DFT results

crystal; space group; functional; calculated direct band gap [eV]; calculated fundamental gap including spin–orbit effects [eV]
trigonal VSnTlI6; P312, no. 149; r2SCAN+U+rVV10; 0.50; 0.28